formula, space group, system, theory, ¹⁷O A_iso [MHz], electron–nuclear dipolar coupling constant T for ¹⁷O (A∥ = A_iso + 2T) [MHz], ¹⁷O quadrupole coupling constant [MHz], Voronoi spin population of the atom [electrons]
hexagonal La2O3, P-3m1, "Y on La's site, charge +1, spin 1/2, about C1 symmetry, nucleus: O with 1 Y at 2.26 Å and 3 La at 2.38 to 2.52 Å, 2.96 Å from the atom with the most spin", DD-PBE0 on HSE06 geometries, -6.77, -9.91, -1.57, 0.057